Relaxed structures from a DFT study of interstitial O near the interface of amorphous Al2O3 on amorphous In3GaZn2O8

They can include metastable forms and reference structures, such as a clean host or a free molecule. Learned potentials proposed many of the starting structures, and made any amorphous part.

A periodic cell (Al52Ga10In30O159Zn20, charge +2), relaxed in r2SCAN:
271
Lattice="11 0 0 0 11 0 0 0 26.1985" pbc="T T T"
O 0.363 10.143 0.197
In 8.238 3.534 0.294
O 7.483 9.385 0.305
In 2.434 3.677 0.543
O 5.49 7.007 0.519
Zn 6.835 0.16 0.806
Zn 3.535 0.36 0.756
Ga 5.485 5.095 0.761
O 9.208 5.208 1.034
O 5.859 3.111 1.063
In 3.449 7.442 1.09
In 9.386 9.172 1.108
O 1.323 7.798 1.18
O 3.693 5.181 1.355
In 0.116 6.078 1.416
Zn 10.979 2.468 1.579
O 9.11 2.3 1.696
O 3.275 9.701 1.731
O 3.265 2.048 1.91
Zn 1.331 9.761 1.952
O 0.964 4.011 2.264
O 5.84 0.096 2.482
O 9.532 7.585 2.474
O 0.83 0.858 2.556
O 6.177 5.207 2.602
O 8.859 10.567 2.607
In 5.3 2.127 2.783
Zn 8.632 5.821 2.769
O 6.815 6.464 2.89
O 3.965 7.284 3.137
Zn 4.172 5.218 3.369
Ga 10.339 0.147 3.532
Ga 2.321 1.565 3.463
Zn 8.856 2.793 3.513
In 4.31 9.5 3.543
O 0.608 6.561 3.653
O 0.297 9.521 3.681
O 7.141 2.037 3.914
O 9.426 4.553 4.061
O 4.692 3.527 4.236
Ga 10.281 7.828 4.183
In 7.294 10.775 4.18
O 3.538 0.407 4.291
In 0.669 4.478 4.298
Zn 2.362 7.159 4.293
O 6.095 9.083 4.463
O 10.014 1.571 4.607
O 2.717 5.31 4.774
O 1.778 2.609 4.891
In 6.541 7.118 4.913
O 8.653 7.222 5.143
O 3 8.745 5.235
Zn 1.272 9.58 5.397
In 6.353 2.936 5.63
O 8.888 10.208 5.603
O 6.886 5.074 5.751
Zn 4.376 0.543 6.029
O 6.428 0.609 6.025
O 10.951 8.181 5.96
In 3.18 3.901 6.142
In 9.021 5.04 6.121
O 0.184 4.901 6.298
O 5.13 6.924 6.418
In 9.172 1.092 6.482
Zn 1.196 1.649 6.521
O 4.551 2.417 6.631
O 8.171 3.017 6.77
In 9 8.487 6.943
O 1.183 10.738 6.9
Zn 0.464 6.611 7.082
In 3.889 8.333 7.166
Zn 5.862 5.45 7.391
O 10.636 2.141 7.457
O 4.339 10.366 7.616
O 2.139 2.881 7.726
O 9.454 6.451 7.717
O 1.836 7.812 7.903
O 7.203 8.761 7.989
In 6.473 10.789 8.008
O 4.186 4.717 8.132
Ga 0.968 9.513 8.237
O 8.408 0.596 8.396
In 4.012 2.568 8.71
O 10.213 9.184 8.806
O 5.964 1.738 8.928
In 7.801 2.788 8.875
O 6.855 4.831 8.956
In 0.396 3.064 9.137
Zn 8.679 5.614 9.282
O 4.379 8.101 9.289
O 9.46 3.862 9.723
Zn 2.334 7.538 9.846
In 6.587 8.2 9.927
O 1.848 9.682 9.861
In 3.988 10.164 9.898
O 3.255 1.121 10.015
In 4.854 5.194 10.12
In 9.267 0.086 10.212
O 6.117 10.252 10.189
O 10.879 1.339 10.313
O 1.88 3.761 10.388
O 8.532 7.226 10.414
Ga 10.192 8.066 10.353
O 0.575 6.928 10.616
Zn 1.498 0.44 10.684
O 4.658 3.241 10.755
Zn 5.976 1.636 10.936
O 7.963 1.678 10.886
O 3.235 6.316 11.078
O 6.041 6.53 11.165
O 9.883 9.532 11.521
Ga 3.01 2.738 11.572
In 9.22 2.962 11.889
In 1.444 5.329 11.851
O 3.762 9.572 12.031
Zn 7.899 6.393 12.139
O 2.089 1.298 12.327
In 4.508 7.498 12.315
O 10.865 4 12.399
O 7.926 4.533 12.558
O 5.299 1.237 12.688
O 6.259 8.614 12.672
Zn 5.506 10.363 12.84
O 2.905 4.078 12.851
O 10 1.389 13.278
Ga 9.921 8.982 13.303
O 8.696 7.583 13.475
Ga 0.815 1.433 13.609
In 2.446 9.47 13.648
O 0.618 8.377 13.715
O 0.917 5.666 14.006
O 3.394 7.533 13.998
Al 10.956 4.229 14.131
Ga 5.877 2.078 14.2
O 5.669 3.918 14.216
Al 7.522 4.232 14.256
O 7.692 2.424 14.431
Zn 3.832 4.491 14.386
In 7.139 8.503 14.592
O 1.288 10.943 14.574
O 0.912 2.883 14.73
O 6.336 10.455 14.662
O 9.387 9.925 14.82
O 9.418 4.518 14.947
Al 0.735 7.093 14.938
In 9.114 1.079 15.206
O 7.263 5.721 15.325
O 3.048 9.39 15.712
O 10.185 7.253 15.838
O 5.22 1.579 15.906
O 4.03 5.774 15.9
Al 8.961 5.956 15.924
Al 3.625 7.641 15.854
O 5.604 7.688 15.928
O 1.9 6.892 16.215
Al 6.109 0.068 16.282
O 2.982 3.532 16.269
Al 9.746 8.957 16.31
Al 1.797 10.52 16.273
Al 5.756 5.857 16.376
Al 1.197 2.642 16.496
O 8.059 8.476 16.622
O 10.359 2.064 16.68
Al 2.348 5.198 16.688
O 7.792 0.4 16.778
O 2.03 1.143 16.872
Al 4.513 2.873 16.942
O 0.261 9.717 16.939
O 0.613 4.312 17.049
O 5.721 4.178 17.197
Al 9.751 3.563 17.43
O 5.467 9.851 17.385
O 8.865 5.141 17.491
Al 6.512 8.282 17.482
O 8.014 2.87 17.84
O 3.832 7.758 17.849
O 6.604 6.409 17.95
Al 7.247 4.451 18.094
O 2.557 10.253 18.209
Al 7.883 1.212 18.346
Al 4.061 9.41 18.343
O 4.175 2.026 18.43
O 2.515 5.307 18.441
Al 2.509 1.13 18.701
Al 0.801 9.617 18.677
O 1.39 2.568 18.807
Al 2.683 6.969 18.93
Al 1.081 4.37 19.081
O 6.44 0.589 19.175
O 10.156 3.493 19.222
O 1.292 7.993 19.16
O 6.799 8.555 19.237
O 10.119 9.091 19.285
O 9.292 0.878 19.373
Al 10.852 1.846 19.548
O 0.002 5.742 19.495
O 0.753 0.204 19.569
Al 7.184 6.825 19.674
Al 5.032 1.533 19.93
O 7.475 4.742 19.854
Al 10.631 7.441 19.915
Al 9.393 5.038 20.018
O 8.89 6.814 20.058
O 4.499 9.366 20.137
Al 6.349 9.991 20.296
Al 9.441 10.35 20.277
O 3.328 0.875 20.381
O 3.409 6.79 20.522
O 5.897 6.398 20.843
O 5.878 2.835 20.907
O 1.809 4.304 20.875
O 7.936 10.2 21.092
O 0.388 1.904 21.288
Al 6.084 4.643 21.255
Al 4.788 7.767 21.281
O 5.526 0.357 21.401
Al 0.905 0.19 21.468
Al 3.749 10.478 21.48
Al 2.925 5.489 21.592
O 0.127 7.423 21.635
O 2.035 9.83 21.554
O 9.744 4.663 21.729
O 10.372 10.395 21.756
O 6.136 8.762 21.96
Al 1.357 3.088 22.074
O 4.333 4.55 22.147
Al 6.405 1.7 22.23
Al 1.686 8.163 22.4
Al 0.128 5.75 22.551
O 3.6 8.273 22.579
O 8.096 2.122 22.696
Al 7.546 9.477 22.651
O 7.139 4.764 22.757
O 1.901 6.316 22.764
O 2.752 2.377 22.948
Al 8.686 3.849 22.893
O 0.676 4.065 23.309
O 3.921 10.87 23.311
O 0.963 0.417 23.457
Al 4.103 3.392 23.473
O 8.977 8.842 23.479
Al 10.439 9.98 23.452
O 5.53 2.334 23.648
O 7.006 10.932 23.646
Al 2.609 0.862 23.874
O 0.727 8.795 23.873
O 10.138 5.955 24.002
O 4.981 6.363 24.01
Al 8.302 1.17 24.231
Al 6.538 5.7 24.152
Al 4.095 7.817 24.198
Al 5.343 10.675 24.348
Al 9.278 7.364 24.483
O 9.769 0.275 24.585
O 9.242 3.534 24.56
O 7.558 7.022 24.814
O 5.346 8.985 24.82
Al 10.923 4.147 24.884
Al 0.46 0.719 25.347
O 3.968 3.385 25.255
O 2.775 8.012 25.339
Al 5.624 2.49 25.537
O 6.524 4.497 25.459
O 2.291 0.785 25.565
O 7.403 1.721 25.647
Al 0.991 8.448 25.642
O 5.129 0.675 25.806
O 0.354 2.477 25.819
Al 6.518 8.095 25.823
O 10.217 7.851 25.883
O 0.999 5.055 25.968

A periodic cell (Al52Ga10In30O159Zn20, charge +2), relaxed in r2SCAN:
271
Lattice="11 0 0 0 11 0 0 0 26.1985" pbc="T T T"
O 0.763 10.245 0.027
In 8.289 3.579 0.266
Ga 5.178 4.907 0.353
O 7.327 9.281 0.391
In 2.413 3.427 0.493
O 5.469 6.823 0.55
Zn 3.538 0.339 0.73
Zn 6.817 0.12 0.839
O 9.396 5.252 0.938
O 5.834 3.118 0.99
In 3.404 7.403 1.068
O 1.245 7.766 1.135
In 9.172 8.984 1.259
O 3.609 5.075 1.369
In 0.345 5.885 1.45
Zn 10.913 2.398 1.588
O 9.036 2.377 1.735
O 3.266 9.688 1.677
Zn 1.304 9.774 1.898
O 3.289 1.978 1.955
O 0.98 3.904 2.288
O 5.8 0.123 2.492
O 0.799 0.812 2.553
O 8.816 10.569 2.565
Zn 8.762 5.643 2.726
O 9.183 7.529 2.679
In 5.344 2.183 2.754
O 6.946 4.957 2.812
O 6.025 5.916 3.106
O 3.789 7.309 3.093
Zn 4.079 5.183 3.327
Ga 10.311 0.074 3.527
Ga 2.302 1.507 3.478
In 4.235 9.441 3.541
Zn 8.838 2.738 3.586
O 0.525 6.497 3.611
O 0.244 9.437 3.63
O 7.13 1.98 3.951
O 9.499 4.46 4.128
O 4.716 3.538 4.212
Ga 10.203 7.75 4.222
In 7.236 10.726 4.19
O 3.404 0.276 4.343
In 0.664 4.395 4.347
Zn 2.271 7.118 4.321
O 6.088 8.973 4.315
O 10.012 1.487 4.613
O 2.663 5.276 4.779
O 1.784 2.56 4.905
In 6.542 7.049 4.91
O 8.607 7.117 5.245
O 2.963 8.669 5.271
Zn 1.241 9.53 5.367
O 8.841 10.139 5.595
In 6.33 2.891 5.653
O 6.898 5.011 5.808
O 10.925 8.12 5.947
Zn 4.313 0.498 6.036
O 6.348 0.521 6.011
In 3.176 3.894 6.158
In 9.028 4.983 6.177
O 0.189 4.864 6.35
O 5.117 6.879 6.41
In 9.197 1.014 6.497
Zn 1.209 1.603 6.542
O 4.521 2.38 6.617
O 8.168 2.935 6.767
O 1.118 10.688 6.872
In 8.975 8.436 6.987
Zn 0.454 6.574 7.13
In 3.875 8.28 7.189
Zn 5.86 5.431 7.413
O 10.635 2.101 7.462
O 4.3 10.323 7.63
O 2.137 2.856 7.731
O 9.468 6.419 7.77
O 1.818 7.783 7.92
O 7.173 8.725 8.017
In 6.445 10.754 8.01
O 4.179 4.7 8.132
Ga 0.956 9.485 8.235
O 8.394 0.539 8.394
In 4.011 2.545 8.71
O 10.201 9.153 8.806
O 5.961 1.712 8.906
In 7.801 2.751 8.873
O 6.849 4.795 8.971
In 0.397 3.05 9.129
Zn 8.66 5.587 9.32
O 4.372 8.073 9.309
O 9.457 3.833 9.721
Zn 2.32 7.526 9.868
O 1.828 9.669 9.859
In 3.967 10.142 9.9
O 3.247 1.103 10.014
In 6.577 8.196 9.977
In 4.846 5.175 10.134
In 9.266 0.066 10.214
O 6.096 10.253 10.195
O 10.869 1.329 10.318
O 1.879 3.738 10.39
O 8.521 7.213 10.432
Ga 10.185 8.041 10.359
O 0.568 6.909 10.631
Zn 1.487 0.429 10.684
O 4.659 3.217 10.742
Zn 5.975 1.597 10.922
O 7.963 1.658 10.881
O 3.232 6.301 11.091
O 6.035 6.503 11.184
O 9.883 9.516 11.52
Ga 3.018 2.714 11.571
In 9.226 2.948 11.879
In 1.452 5.306 11.852
O 3.75 9.56 12.027
Zn 7.899 6.38 12.157
O 2.092 1.276 12.329
In 4.504 7.494 12.32
O 10.862 4.002 12.399
O 7.934 4.519 12.556
O 6.266 8.612 12.644
O 5.287 1.24 12.684
O 2.913 4.054 12.849
Zn 5.506 10.364 12.826
O 10.004 1.387 13.272
Ga 9.932 8.973 13.303
O 8.707 7.575 13.485
Ga 0.818 1.434 13.605
O 0.631 8.377 13.714
In 2.45 9.488 13.652
O 0.938 5.659 14.017
O 3.395 7.55 14.005
Al 10.96 4.231 14.128
Ga 5.886 2.079 14.186
O 5.682 3.92 14.218
Al 7.535 4.229 14.257
O 7.702 2.421 14.432
Zn 3.844 4.486 14.376
In 7.147 8.514 14.571
O 1.283 10.95 14.584
O 0.916 2.884 14.725
O 6.354 10.463 14.653
O 9.405 9.93 14.813
O 9.426 4.526 14.941
Al 0.754 7.094 14.937
In 9.13 1.083 15.203
O 7.274 5.724 15.319
O 3.05 9.406 15.721
O 10.205 7.261 15.838
Al 3.636 7.655 15.849
O 5.239 1.588 15.902
O 4.043 5.782 15.889
Al 8.973 5.968 15.913
O 5.615 7.702 15.913
O 1.914 6.9 16.222
Al 6.136 0.082 16.271
O 2.997 3.535 16.259
Al 9.761 8.966 16.302
Al 1.796 10.534 16.278
Al 5.769 5.869 16.364
Al 1.204 2.648 16.485
O 8.073 8.485 16.608
O 10.37 2.074 16.68
Al 2.367 5.201 16.673
O 7.817 0.407 16.785
O 2.035 1.155 16.881
Al 4.531 2.882 16.932
O 0.261 9.739 16.957
O 0.629 4.314 17.05
O 5.735 4.192 17.198
Al 9.771 3.573 17.438
O 5.482 9.874 17.374
O 8.885 5.152 17.481
Al 6.524 8.302 17.461
O 8.035 2.882 17.841
O 3.851 7.784 17.831
O 6.623 6.431 17.934
Al 7.27 4.465 18.078
O 2.566 10.28 18.229
Al 7.917 1.224 18.348
Al 4.072 9.437 18.324
O 4.19 2.033 18.423
O 2.537 5.318 18.425
Al 2.522 1.151 18.708
Al 0.81 9.646 18.696
O 1.408 2.583 18.824
Al 2.682 6.991 18.884
Al 1.1 4.39 19.071
O 1.301 8.014 19.142
O 6.465 0.61 19.177
O 10.173 3.51 19.237
O 6.822 8.587 19.215
O 10.144 9.12 19.325
O 9.314 0.911 19.403
O 0.024 5.762 19.48
O 0.766 0.221 19.615
Al 10.883 1.87 19.583
Al 7.218 6.863 19.642
O 7.5 4.762 19.836
Al 5.051 1.556 19.919
Al 10.658 7.458 19.921
Al 9.424 5.069 20.017
O 8.913 6.838 20.048
O 4.523 9.406 20.121
Al 6.382 10.024 20.273
Al 9.495 10.391 20.313
O 3.351 0.912 20.402
O 3.422 6.834 20.472
O 5.928 6.442 20.803
O 5.897 2.864 20.885
O 1.845 4.331 20.856
O 7.968 10.209 21.09
Al 6.121 4.685 21.188
Al 4.803 7.802 21.215
O 0.439 1.938 21.32
O 5.558 0.382 21.407
Al 0.957 0.222 21.538
Al 2.951 5.53 21.54
Al 3.779 10.508 21.482
O 0.159 7.435 21.634
O 2.079 9.84 21.565
O 9.756 4.719 21.747
O 10.41 10.443 21.813
O 6.135 8.777 21.943
Al 1.413 3.138 22.079
O 4.404 4.649 22.083
Al 6.41 1.746 22.209
Al 1.716 8.165 22.374
Al 0.17 5.792 22.57
O 3.646 8.236 22.568
Al 7.555 9.453 22.62
O 8.108 2.092 22.709
O 7.17 4.763 22.694
O 1.961 6.319 22.761
Al 8.708 3.825 22.858
O 2.866 2.547 22.959
O 0.677 4.088 23.3
O 3.96 10.897 23.328
O 8.966 8.771 23.421
O 1.14 0.532 23.476
Al 4.213 3.568 23.468
Al 10.399 9.878 23.46
O 5.545 2.373 23.634
O 7.038 10.85 23.688
O 0.759 8.799 23.84
Al 2.762 1.04 23.876
Al 6.621 5.667 24.112
O 10.271 6.035 24.093
O 5.006 6.252 24.126
Al 8.331 1.087 24.218
Al 4.074 7.714 24.175
Al 5.369 10.577 24.352
O 9.838 0.236 24.536
O 9.248 3.633 24.527
Al 9.289 7.381 24.528
O 7.575 6.994 24.832
O 5.31 8.887 24.823
Al 10.928 4.208 24.873
Al 0.553 0.778 25.254
O 4.141 3.634 25.273
O 2.769 7.935 25.322
O 6.637 4.433 25.375
Al 5.743 2.427 25.485
O 2.448 1.266 25.577
O 7.472 1.686 25.637
Al 1.011 8.52 25.62
O 5.168 0.642 25.772
O 0.228 2.466 25.827
Al 6.445 7.974 25.843
O 1.14 4.949 25.942
O 10.148 8.134 25.857

A periodic cell (Al52Ga10In30O159Zn20), relaxed in r2SCAN:
271
Lattice="11 0 0 0 11 0 0 0 26.1985" pbc="T T T"
O 0.414 10.19 0.177
O 7.504 9.42 0.293
In 2.473 3.62 0.497
In 8.094 3.578 0.519
O 5.486 7.109 0.528
O 9.671 4.965 0.646
Zn 6.884 0.199 0.774
Zn 3.561 0.361 0.763
Ga 5.487 5.191 0.814
O 5.792 3.154 1.034
In 3.453 7.502 1.077
In 9.386 9.122 1.12
O 1.328 7.847 1.163
O 3.698 5.202 1.355
In 0.378 6.005 1.43
Zn 10.946 2.533 1.635
O 3.288 9.707 1.723
O 9.088 2.273 1.762
O 3.296 2.024 1.914
Zn 1.346 9.808 1.946
O 1.089 3.987 2.275
O 5.854 0.093 2.431
O 9.511 7.435 2.399
O 0.844 0.838 2.565
O 7.328 4.628 2.601
O 6.225 5.631 2.636
Zn 8.932 5.628 2.591
O 8.885 10.499 2.602
In 5.359 2.115 2.763
O 3.969 7.277 3.117
Zn 4.114 5.124 3.338
Ga 10.355 0.104 3.526
Ga 2.35 1.545 3.463
In 4.324 9.464 3.543
Zn 8.849 2.729 3.606
O 0.659 6.523 3.622
O 0.275 9.448 3.641
O 7.163 1.906 3.959
O 9.625 4.449 4.045
Ga 10.265 7.738 4.128
O 6.206 8.884 4.142
O 4.745 3.491 4.187
In 7.286 10.684 4.166
O 3.52 0.338 4.286
In 0.755 4.425 4.343
Zn 2.407 7.121 4.31
O 10.055 1.494 4.634
In 6.503 6.894 4.622
O 2.746 5.285 4.826
O 1.819 2.574 4.901
O 8.615 7.119 5.013
O 3.017 8.712 5.24
Zn 1.25 9.489 5.374
In 6.328 2.873 5.614
O 6.91 5.002 5.65
O 8.858 10.145 5.599
O 10.904 8.099 5.91
O 6.332 0.434 5.988
Zn 4.312 0.492 6.046
In 9.035 4.977 6.063
In 3.183 3.893 6.223
O 0.196 4.852 6.338
O 5.23 6.949 6.303
In 9.197 1.025 6.496
Zn 1.207 1.589 6.526
O 4.548 2.367 6.619
O 8.149 2.945 6.732
In 8.928 8.405 6.875
O 1.195 10.659 6.863
Zn 0.445 6.575 7.086
In 3.933 8.257 7.154
Zn 5.917 5.471 7.319
O 10.64 2.014 7.508
O 4.3 10.307 7.638
O 2.16 2.824 7.746
O 9.4 6.413 7.657
O 1.834 7.766 7.883
O 7.205 8.73 8.019
In 6.448 10.744 8.006
O 4.213 4.718 8.072
Ga 0.967 9.471 8.22
O 8.381 0.544 8.388
In 4.026 2.534 8.714
In 7.804 2.762 8.846
O 10.21 9.137 8.787
O 5.973 1.704 8.915
O 6.863 4.812 8.913
In 0.409 3.016 9.108
Zn 8.671 5.588 9.258
O 4.4 8.034 9.27
O 9.465 3.836 9.704
Zn 2.314 7.502 9.832
O 1.832 9.654 9.85
In 3.969 10.115 9.888
O 3.274 1.087 10.037
In 6.591 8.173 9.954
In 4.856 5.197 10.057
In 9.283 0.06 10.182
O 6.092 10.22 10.199
Ga 10.187 8.038 10.342
O 10.868 1.333 10.378
O 1.867 3.726 10.393
O 8.534 7.186 10.416
O 0.561 6.893 10.617
Zn 1.504 0.426 10.687
O 4.66 3.245 10.723
Zn 5.982 1.619 10.927
O 7.973 1.65 10.875
O 3.231 6.294 11.064
O 6.039 6.486 11.169
O 9.87 9.502 11.517
Ga 3.027 2.723 11.57
In 1.455 5.291 11.846
In 9.249 2.933 11.851
O 3.728 9.53 12.02
Zn 7.896 6.356 12.142
O 2.102 1.279 12.341
In 4.496 7.473 12.307
O 10.859 3.993 12.411
O 7.944 4.497 12.575
O 5.3 1.236 12.686
O 6.253 8.584 12.657
Zn 5.507 10.351 12.8
O 2.909 4.054 12.854
O 10.007 1.387 13.302
Ga 9.915 8.954 13.3
O 8.694 7.555 13.489
Ga 0.827 1.429 13.615
O 0.618 8.373 13.73
In 2.45 9.467 13.659
O 0.913 5.655 14.011
O 3.398 7.526 14.011
Al 10.952 4.217 14.139
Ga 5.871 2.053 14.208
O 5.669 3.898 14.238
Al 7.523 4.203 14.267
Zn 3.831 4.483 14.38
O 7.684 2.402 14.47
In 7.119 8.497 14.573
O 1.298 10.943 14.598
O 0.912 2.876 14.744
O 6.326 10.443 14.673
O 9.392 9.912 14.817
Al 0.738 7.079 14.944
O 9.423 4.503 14.977
In 9.125 1.069 15.219
O 7.26 5.697 15.335
O 3.036 9.375 15.735
O 10.19 7.243 15.847
O 5.218 1.565 15.929
O 4.024 5.755 15.912
Al 8.955 5.954 15.93
Al 3.618 7.624 15.861
O 5.598 7.67 15.933
O 1.897 6.875 16.227
Al 6.12 0.056 16.291
O 2.977 3.517 16.304
Al 9.744 8.947 16.305
Al 1.792 10.516 16.296
Al 5.751 5.839 16.381
Al 1.196 2.642 16.505
O 8.057 8.457 16.616
O 10.361 2.063 16.7
Al 2.344 5.184 16.713
O 7.804 0.387 16.795
O 2.012 1.141 16.908
Al 4.51 2.857 16.968
O 0.247 9.714 16.963
O 0.61 4.31 17.054
O 5.714 4.167 17.22
Al 9.756 3.573 17.429
O 5.463 9.838 17.387
O 8.861 5.148 17.505
Al 6.51 8.27 17.478
O 8.018 2.874 17.841
O 3.821 7.745 17.861
O 6.598 6.401 17.956
Al 7.245 4.449 18.108
O 2.55 10.252 18.228
Al 4.052 9.401 18.34
Al 7.884 1.218 18.355
O 4.169 2.024 18.466
O 2.506 5.305 18.471
Al 2.496 1.139 18.738
Al 0.796 9.629 18.706
O 1.396 2.594 18.85
Al 2.671 6.971 18.956
Al 1.064 4.387 19.12
O 6.434 0.597 19.169
O 10.154 3.512 19.23
O 1.289 8.006 19.186
O 6.793 8.553 19.231
O 10.125 9.113 19.334
O 9.296 0.902 19.384
O 10.986 5.771 19.463
O 0.755 0.234 19.582
Al 10.851 1.874 19.574
Al 7.173 6.828 19.683
O 7.474 4.738 19.868
Al 10.625 7.453 19.95
Al 5.031 1.534 19.975
Al 9.393 5.066 20.005
O 8.875 6.831 20.06
O 4.486 9.354 20.129
Al 6.338 9.989 20.287
Al 9.443 10.385 20.303
O 3.3 0.877 20.415
O 3.39 6.796 20.551
O 5.885 6.389 20.84
O 5.891 2.806 20.969
O 1.732 4.36 20.962
O 7.922 10.239 21.078
O 0.379 1.942 21.316
Al 6.082 4.628 21.277
Al 4.793 7.772 21.282
O 5.497 0.333 21.38
Al 0.914 0.23 21.485
Al 3.73 10.459 21.491
Al 2.899 5.518 21.646
O 2.004 9.835 21.553
O 9.756 4.71 21.717
O 0.109 7.415 21.666
O 10.363 10.465 21.782
O 6.158 8.761 21.943
O 4.33 4.576 22.144
Al 1.266 3.147 22.178
Al 6.464 1.596 22.303
Al 1.65 8.181 22.41
Al 0.123 5.761 22.612
O 3.603 8.328 22.563
O 8.133 2.191 22.654
Al 7.519 9.573 22.661
O 7.137 4.817 22.787
O 1.903 6.348 22.839
Al 8.695 3.922 22.877
O 2.719 2.448 22.972
O 3.892 10.917 23.311
O 0.558 4.088 23.432
O 6.923 0.047 23.546
O 0.974 0.46 23.475
Al 4.122 3.408 23.452
O 8.956 8.948 23.5
Al 10.424 10.084 23.489
O 5.545 2.359 23.651
Al 2.607 0.927 23.884
O 0.7 8.849 23.865
O 10.034 5.956 24.026
O 4.982 6.418 24.012
Al 6.545 5.766 24.176
Al 4.09 7.872 24.184
Al 8.553 1.621 24.329
Al 5.337 10.736 24.321
O 9.187 3.403 24.547
Al 9.263 7.446 24.463
O 9.797 0.407 24.623
O 7.549 7.111 24.803
O 5.346 9.046 24.789
Al 10.785 4.284 25.086
O 4.004 3.421 25.227
O 2.779 8.093 25.325
Al 0.484 0.793 25.4
Al 5.603 2.485 25.53
O 2.318 0.901 25.584
O 6.581 4.649 25.55
Al 0.992 8.514 25.628
O 7.395 1.788 25.676
O 5.128 0.696 25.8
O 10.223 7.925 25.843
Al 6.507 8.174 25.801
O 0.349 2.535 25.898
O 1.188 5.105 25.909
